β-silicon nitride in P6₃/m, #176, Re(Si) defect, charge-state-specific ground-state geometry
functional: HSE
remark: not checked against measurements
relaxation volume (charge 0): 7.7 Å³

adsorbate-free Mo(110), surface Mo atom (bonded to 10 Mo, and to Sn of the adsorbate; level with the adsorbate-free surface's top heavy atom) beside reacted SnCl4 (split into Sn (on Mo) and 4 × Cl (on Mo)), adsorbate coverage of 0.89 per nm²
functional: RPBE ΔSCF on r²SCAN+rVV10 geometries
remark: its lab check passed, but had no case like this; other products may be lower
core-level Mo 3d5/2 binding energy (from the Fermi level, calibrated to one measured line): 227.62 eV
core-level Mo 3d5/2 binding-energy shift (relative to the substrate's own line): -0.28 eV

diamond cubic Si in Fd-3m, Sb on Si's site next to interstitial N, net spin 0 μB at charge +2 and 1 μB at charge +1
functional: DD-r²SCAN
mass-weighted displacement ΔQ between the charge states (+2/+1): 1.76 amu^½ Å
largest displacement of an atom between the charge states (+2/+1): 0.30 Å

ZnCl(a) → Zn(a) + Cl(a) dissociation step on the Cu(111) facet
functional: optB88-vdW//rev-vdW-DF2
remark: the same calculation in rev-vdW-DF2 missed its lab check
activation barrier from the adsorbed reactant: 0.24 eV

clean (111) surface of platinum, one impact of a neutral 4 eV Xe atom, impact at 45° to the surface normal on a slab at 0 K, incoming line at perpendicular distances of 0.92 and 1.05 Å from two uppermost Pt atoms, depth positive below the highest host atom and negative above
functional: r²SCAN molecular dynamics
remark: one trajectory, not a mean
distance from the projectile to its nearest atom (at 154.1 fs): 2.24 Å
distance from the projectile to its nearest atom (at 178.1 fs): 2.49 Å
distance from the projectile to its nearest atom (at 214.1 fs): 3.09 Å
distance from the projectile to its nearest atom (at 250.1 fs): 3.56 Å
distance from the projectile to its nearest atom (at 322.1 fs): 4.22 Å
distance from the projectile to its nearest atom (at 358.1 fs): 4.60 Å

clean (100) surface of tungsten, one impact of a neutral 15 eV He atom, projectile launched perpendicular to the surface, aimed to miss one top-layer tungsten atom by 1.18 Å and another by 1.79 Å, 0 K target, depths taken from the highest host atom, negative above it
functional: r²SCAN molecular dynamics
remark: one trajectory, not a mean
distance from the projectile to its nearest atom (at 13.7 fs): 1.49 Å
distance from the projectile to its nearest atom (at 17.1 fs): 1.44 Å
distance from the projectile to its nearest atom (at 27.6 fs): 1.66 Å
distance from the projectile to its nearest atom (at 36.9 fs): 1.48 Å
distance from the projectile to its nearest atom (at 42.3 fs): 2.14 Å
distance from the projectile to its nearest atom (at 49.9 fs): 3.85 Å

a-WO₃ with 4.1 OH/nm² (W native oxide model), reaction O-H* + Hf(NMe2)4 → O-Hf(NMe2)3* + HNMe2 (Hf(NMe2)4 = tetrakis(dimethylamido)hafnium) at a full inhibitor layer of trimethoxy(propyl)silane (bound by Si(nPr)(OMe)3 + H* → SiC5H13O2* + CH4O; 2.0 per nm²), surface cell area 1.46 nm²
functional: optB88-vdW//r²SCAN+rVV10
remark: not checked against measurements; from a constrained structure, not a true saddle; its electronic state is in doubt; one patch of a glass that a learned potential made
activation barrier (from the adsorbed state): 1.15 eV

O-transfer step from adsorbed CH₃N(C)CH₂CH(CH₂)O to the Ni(111) surface, CH₃N(C)CH₂CH(CH₂)O* → CH₃N(C)CH₂CHCH₂* + O*
functional: optB88-vdW//rev-vdW-DF2
remark: not checked against measurements
reaction energy (each species adsorbed separately): -0.65 eV

ditungsten nitride in I4₁/amd, #141, random distribution of nitrogen vacancies, 6.2 defects per 100 lattice sites, i.e. 19% of the N sublattice
functional: r²SCAN on PBEsol geometries
rough share of the projected density of states at the Fermi level (on W): 96 %
rough share of the projected density of states at the Fermi level (on N): 4 %

gaseous NbF5(C2H4), name: (ethylene)pentafluoroniobium
functional: B2GP-PLYP-D3(BJ)//ωB97X-D3(BJ)
remark: not checked against measurements
vertical ionization energy: 11.73 eV
vertical electron affinity: 0.99 eV
adiabatic electron affinity: 1.94 eV
anion vertical detachment energy: 2.78 eV

wurtzite GaN(0001) film sandwiched between two W(110) electrodes under short-circuit boundary conditions, 8 cation planes thick, bcc W strained to fit the film, single domain
functional: PBEsol on r²SCAN+rVV10 geometries
remark: not checked against measurements; an interface reacted; a band edge is near the Fermi level in r2SCAN+rVV10, so carriers may spill into the film
out-of-plane electric field in the film (negative if it opposes the polarization): 5.4 MV/cm

amorphous HfO2 with 6.7 OH per nm², reaction C2F3O2* + H* → CF3COOH at a full inhibitor layer of CF3COOH (bound by CF3COOH + OH* → C2O2F3* + H2O; 4.2 per nm²), 1.19 nm² cell
functional: transition-state theory on r²SCAN+rVV10
remark: this method missed its lab check on layers' densities and losses; an upper limit; one patch of a glass that a learned potential made; the loss may only thin the layer
log10 of the net rate per site in s⁻¹, ignoring competing reactions (150 °C): -7.1
log10 of the net rate per site in s⁻¹, ignoring competing reactions (250 °C): -3.3
log10 of the net rate per site in s⁻¹, ignoring competing reactions (350 °C): -0.7
log10 of the net rate per site in s⁻¹, ignoring competing reactions (450 °C): 1.1

Al- and Ta-codoped o-ZrO₂ (Pca2₁), Al at 6.25% and Ta at 6.25% of the cation sublattice, (001) film, -2% biaxial strain, Zr₂₈Al₂Ta₂O₆₄ SQS cell, single domain, axis 1 = long axis, axis 3 ∥ P (fluorite reference)
functional: r²SCAN+rVV10
remark: not checked against measurements; functionals disagree widely
piezoelectric constant d33,f of a clamped film (along its normal): -2.32 pm/V

gaseous AlMe(nBu), name: butyl(methyl)aluminium
functional: ωB97M-V//ωB97X-D3(BJ)
root-mean-square radius of the extra electron's orbital in the relaxed anion: 2.2 Å

zinc-blende AlP in F-43m, Be on Al's site
functional: DD-RSH-CAM
remark: this charge state isn't settled
distance from the Be atom to its nearest neighbour, P (charge 0): 2.21 Å
displacement of the Be atom from the lattice site (charge 0): 0.01 Å

O vacancy with added H near the interface of SiO2 on the polar faces of GaN, 0.7 Å inside the a-SiO₂ layer, measured from interface 1 with the Ga-face (0001) of GaN
functional: HISS
remark: one site in one model; includes a wider rearrangement of the stack; the same calculation in HSE06 missed its lab check
transition level above valence band of GaN (+1/-1): 3.09 eV

HF + SiF₃(OAs(OH)₂) → SiF₄ + As(OH)₃ (in water), solutes in molecular (undissociated) form, 1 M in pure water, implicit solvation only
functional: PBE0-D3(BJ)/SMD//B3LYP-D4
remark: checked against only a few measurements; the continuum hydrates HF too weakly
Gibbs energy of reaction at 25 °C: -15.7 kJ/mol

gas-phase dissociation iPrCpH → iPrCp + H, parent molecule: 1-isopropylcyclopentadiene
functional: B2GP-PLYP-D3(BJ)//ωB97X-D3(BJ)
remark: not checked against measurements
bond dissociation energy at 0 K: 3.36 eV

amorphous SiO2 with 4.1 OH per nm², etch step (*O)2Si(OH)2 + H2O(g) + H2O(g) → (*O)Si(OH)3 + *OH + H2O(g) (H2O breaking the Si-O back bond, with a second H2O as the proton's relay; once the site has reacted with 1 H2O), at the Si that starts bonded to O at 1.62, O at 1.63, O at 1.63 and O at 1.64 Å, whose 1.63 Å bond breaks, 1.45 nm² cell
functional: transition-state theory on r²SCAN+rVV10
remark: this method missed its lab check on barriers; a higher saddle may lie on the way; one patch of a glass that a learned potential made; one site of one small amorphous model; the surface is metastable, as it has a lower form
log10 of the rate constant of crossing the barrier in s⁻¹ (from the adsorbed state, 25 °C): -8.3
log10 of the rate constant of crossing the barrier in s⁻¹ (from the adsorbed state, 250 °C): -0.2
log10 of the rate constant of crossing the barrier in s⁻¹ (from the adsorbed state, 600 °C): 4.0

one gallium atom incorporated on the tantalum sublattice of TaSi₂ at 3.3 Å below the silicon-terminated (101̄2) face
functional: rev-vdW-DF2
remark: this method missed its lab check on pure metals
substitution energy (Ga taken from gaseous GaH3 minus 3/2 H2, Ta returned to solid Ta): 1.90 eV
segregation energy (from the like site 4.2 Å deep, negative if this site is favored): -0.49 eV

rutile cell of 8 TiO₂ formula units with substitution of 1 Al for Ti and 1 F for O, most stable configuration found, (101)-oriented film pseudomorphic on MoO₂, P1 symmetry, axes of the ideal rutile cell
functional: LDA
remark: not checked against measurements; functionals disagree on how polar it is; for one orientation of the dopants; the cell is polar, so this may be a frozen ferroelectric's response; undoped rutile TiO2 comes out much too soft; includes local shifts around the defects
ionic polarization from formal charges: 14.4 μC/cm²

clean ruthenium (0001) surface, reaction Hf(NEtMe)4 → C12H31HfN4* + H* (by C-H scission; Hf(NEtMe)4 = tetrakis(ethylmethylamido)hafnium) at a full inhibitor layer of ethanol (bound by EtOH → C2H5O* + ½ H2; 5.7 per nm²), less one molecule per cell,, surface cell area 1.57 nm²
functional: r²SCAN+rVV10
Bader charge of the reacting Ru atom at the transition state: 0.11 e
Bader charge of the reacting C atom at the transition state: -0.18 e
Bader charge of the reacting H atom at the transition state: -0.06 e

dissociation of adsorbed AlFI₃ into adsorbed AlI₃ and F on the Al/Ir-terminated IrAl(110) surface
functional: RPBE//rev-vdW-DF2
remark: a bond is so stretched that an adsorbate may be little more than its pieces; the barrier may be far too high, as the path may not begin at the reactant's lowest pose; only an estimate, as no saddle converged
activation barrier from the adsorbed reactant: 1.74 eV

elementary step Rh(acac)2* → Rh(CH₃C(O)CHC(CH₂)O)(acac)* + H* over Rh(211), acac: acetylacetonate
functional: RPBE//rev-vdW-DF2
remark: this method puts whole depositions too far uphill
reaction energy (each species adsorbed separately): -0.15 eV

amorphous In-Ga-Zn oxide (In:Ga:Zn = 5:1:3), In atom (bonded to 5 O at 2.07 to 2.17 Å) (the higher in coupling of 2 such), defect-free, quenched sample 4
functional: r²SCAN with semicore states
remark: such values missed their lab check, which had only other elements; a learned potential made the glass
quadrupole coupling C_Q of ¹¹⁵In: 293 MHz

wurtzite zinc(II) oxide in P6₃mc, #186, Ag(Zn) defect, net magnetization 1 μB (q = 0), 0 μB (q = -1)
functional: r²SCAN
remark: such energies were too low in their lab check
vertical emission energy if radiative (electron capture at charge 0): 0.19 eV
vertical photoionization energy (hole release from charge 0): 1.07 eV

Si₄O₅N₂ glass, reaction Si-N + NH3 → Si-NH2 + H-N of one molecule with one Si-N bond, at one 1.84 Å bond picked for a low transition state and for a low product, with the attacked Si bonded to 3 O and 1 N, and the leaving N to 3 Si at angles of 110° and 142° to the bond, in the product
functional: r²SCAN+rVV10
remark: a learned potential made the glass; the molecule falls apart with no barrier
distance from the attacked Si to the leaving N: 3.58 Å
distance from the attacked Si to the molecule's N: 1.70 Å
distance from the molecule's N to the transferred H: 1.64 Å
distance from the leaving N to the transferred H: 1.05 Å

bare α-Al2O3(0001), O atom (bonded to H and O, and to Al of the surface) of intact adsorbed H2O2, coverage 0.73 per nm²
functional: HSE06 ΔSCF on r²SCAN+rVV10 geometries
remark: less sure, as electrons probably drifted into a level that the hole pulls down
core-level O 1s binding energy (from the vacuum level of the adsorbate-free surface, calibrated to one measured line): 540.87 eV
core-level O 1s binding-energy shift (relative to the substrate's own line): 5.64 eV

La3Pd4Ge4 in Immm, r2SCAN structure, axes a < b < c
functional: PBEsol + Boltzmann transport with a constant mean free path
remark: the same calculation in r2SCAN missed its lab check; so anisotropic that a polycrystal's value can lie far from the mean
apparent carrier density from the size of the mean Hall coefficient at 295 K: 3.71 ×10²² cm⁻³
Hall mobility at 295 K per nm of mean free path: 0.996 cm²/(V s)

aqueous silicon–hydrogen bond oxidation in the Si(SiH₃)(SnH₃)(OH)–H cluster model of SiGeSn with H₂O₂ as the oxidant, +3 explicit H2O, 1 M etchant, 1-step oxidation
functional: ωB97M-V/SMD//B3LYP-D4
remark: this method missed its lab check; B3LYP-D4 and ωB97M-V disagree, so the saddle may be misplaced; a lower path may exist; probably too high, as this functional overestimates saddles with a long O-O bond
Gibbs energy barrier at 25 °C (largest rise from the reactants or any minimum reached first): 162.1 kJ/mol
log10 of the Eyring rate per bond in s⁻¹ (25 °C, 1 mol/L of etchant): -15.6
log10 of the second-order Eyring rate constant per bond in L mol⁻¹ s⁻¹ (25 °C, dilute limit): -15.6

gallium(III) phosphide in F4̄3m, #216, (111) ISF, p = 2×10²⁰ cm⁻³
functional: PBEsol on r²SCAN geometries
remark: not checked against measurements
fault energy: 37.6 mJ/m²

amorphous InGaZnO₄ generated with a cooling rate of 270 K/ps, In atom (bonded to 5 O; 3.05 Å from the defect) at interstitial H (charge +1; as a hydroxyl; nearest metals Zn at 2.4 Å, Zn at 2.5 Å, Ga at 2.6 Å, In at 2.8 Å and Zn at 2.8 Å)
functional: HSE06 on r²SCAN geometries
remark: such values missed their lab check, which had only other elements; a learned potential made the glass; includes a lasting rearrangement of the glass
quadrupole coupling C_Q of ¹¹⁵In: -169 MHz